We ran r2SCAN on Mg₃CdO₄ (Cmmm) and found that its volumetric mass density is 5.00 g/cm3, its ΔE vs. competing phases is 77 meV atom⁻¹ and its cohesive energy is 4.66 eV atom⁻¹.
We ran r2SCAN+rVV10 on Nb3Mo11P7S14 (P321) and found that its volumetric mass density is 5.47 g/cm3, its ΔE vs. competing phases is 39 meV atom⁻¹, its cohesive energy is 5.33 eV atom⁻¹ and its N(EF) is 0.15 per eV per atom.
When SrPbPt₂O₆ (P2₁/m) is calculated with r2SCAN, the volumetric mass density is 9.16 g/cm3, the ΔE vs. competing phases is 85 meV atom⁻¹ and the cohesive energy is 4.55 eV atom⁻¹.
We ran r2SCAN on VMn₂Au (P4/mmm) and found that its volumetric mass density is 9.74 g/cm3, its ΔE vs. competing phases is -19 meV atom⁻¹, its cohesive energy is 3.93 eV atom⁻¹ and its N(EF) is 0.69 per eV per atom.
We ran r2SCAN+rVV10 on RbTaNb₂O₈ (P1) and found that its volumetric mass density is 6.45 g/cm3, its ΔE vs. competing phases is 2 meV atom⁻¹ and its cohesive energy is 6.73 eV atom⁻¹.
Measurements on Mg2P2O7 (P21/c) find a density of 3.06 g/cm³ (monoclinic). When α-magnesium pyrophosphate is calculated with r2SCAN, the volumetric mass density is 3.09 g/cm3, the ΔE vs. competing phases is -24 meV atom⁻¹ and the cohesive energy is 5.51 eV atom⁻¹.
We ran r2SCAN on Sc₆Pd₇Al₁₆ (R3m) and found that its volumetric mass density is 4.98 g/cm3, its ΔE vs. competing phases is 59 meV atom⁻¹, its cohesive energy is 4.52 eV atom⁻¹ and its N(EF) is 0.55 per eV per atom.
When CoSb2 (P21/c) is measured, the density is 8.34 g/cm³ (300 K). We ran r2SCAN on arsenopyrite-type cobalt diantimonide and found that its volumetric mass density is 8.34 g/cm3, its ΔE vs. competing phases is 36 meV atom⁻¹, its cohesive energy is 3.36 eV atom⁻¹ and its N(EF) is 0.11 per eV per atom.
We ran r2SCAN on Y₂ScN₃ (P3̄m1) and found that its volumetric mass density is 5.40 g/cm3, its ΔE vs. competing phases is 52 meV atom⁻¹ and its cohesive energy is 6.42 eV atom⁻¹.
When HfSnO₄ (Cmmm) is calculated with r2SCAN+rVV10, the volumetric mass density is 8.15 g/cm3 and the cohesive energy is 6.47 eV atom⁻¹.
When Ta₁₆Au₃C₈Sb₃ (Imm2) is calculated with r2SCAN, the volumetric mass density is 14.46 g/cm3, the ΔE vs. competing phases is 42 meV atom⁻¹, the cohesive energy is 7.40 eV atom⁻¹ and the N(EF) is 0.31 per eV per atom.
We ran r2SCAN on Sc₂TaC₂Br (P6₃/mmc) and found that its volumetric mass density is 7.14 g/cm3, its ΔE vs. competing phases is 19 meV atom⁻¹, its cohesive energy is 6.50 eV atom⁻¹ and its N(EF) is 0.23 per eV per atom.
When Sn3O2Br2 (Cmcm) is calculated with r2SCAN+rVV10, the volumetric mass density is 5.34 g/cm3, the ΔE vs. competing phases is 50 meV atom⁻¹ and the cohesive energy is 3.87 eV atom⁻¹.
We ran r2SCAN on alpha-Mn-type Hf₅Re₂₄ and found that its volumetric mass density is 19.42 g/cm3, its ΔE vs. competing phases is -60 meV atom⁻¹, its cohesive energy is 7.63 eV atom⁻¹ and its N(EF) is 0.78 per eV per atom.
When As2O5 (P212121) is measured, the cohesive energy is 4.0329 eV per atom (0 K). When As2O5 (amorphous) is measured, the density is 4.32 g/cm³ (298 K). We ran r2SCAN on arsenic(V) oxide (As₂O₅) (C2/c) and found that its volumetric mass density is 4.75 g/cm3, its ΔE vs. competing phases is 31 meV atom⁻¹ and its cohesive energy is 4.03 eV atom⁻¹.
We ran r2SCAN on NiCu₁₇Ge₂ (Pmm2) and found that its volumetric mass density is 9.09 g/cm3, its ΔE vs. competing phases is 35 meV atom⁻¹, its cohesive energy is 3.92 eV atom⁻¹ and its N(EF) is 0.32 per eV per atom.